Computed values

r2SCAN+rVV10 with HSE06 band edges run on PtS2 monolayer/As (0001) interface (remark: this method failed a lab check: a barrier's change between two contacts, against spectra) finished: electron barrier = 0.432 eV, hole barrier = 2.22 eV
r2SCAN+rVV10 with HSE06 band edges run on P63/mmc V2AlC(0001) on P21/c LaTaO4(100), fit 2 (remark: this method failed a lab check: a barrier's change between two metals on one substrate) finished: electron barrier = 0.121 eV, hole barrier = 4.88 eV
r2SCAN+rVV10 with HSE06 band edges run on L12 Ni3Si (100) contact to tetragonal BiOCl (001) (remark: this method failed a lab check: a barrier's change between two metals on one substrate) finished: electron barrier = -0.322 eV, hole barrier = 3.68 eV
r2SCAN+rVV10 with HSE06 band edges run on rhombohedral PtTe (0001) contact to cubic RbH (110) (remark: this method failed a lab check: a barrier's change between two metals on one substrate) finished: electron barrier = 3.22 eV, hole barrier = 0.683 eV
r2SCAN+rVV10 with HSE06 band edges run on TiN (001) in contact with wurtzite-type ZnO (11−20) finished: electron barrier = -0.485 eV
r2SCAN+rVV10 with HSE06 band edges run on P42/mnm Ti2N(110) on P-3m1 La2O3(01-11) (remark: this method failed a lab check: a barrier's change between two metals on one substrate) finished: electron barrier = 0.832 eV, hole barrier = 4.44 eV
r2SCAN+rVV10 with HSE06 band edges run on P-3m1 Ni2In3(10-10) on Pna21 BeSiN2(010) (remark: this method failed a lab check: a barrier's change between two metals on one substrate) finished: electron barrier = 3.70 eV, hole barrier = 2.80 eV
r2SCAN+rVV10 with HSE06 band edges run on tetragonal CoPt (100) contact to cubic GaN (110) (remark: this method failed a lab check: a barrier's change between two metals on one substrate) finished: electron barrier = 1.09 eV, hole barrier = 1.91 eV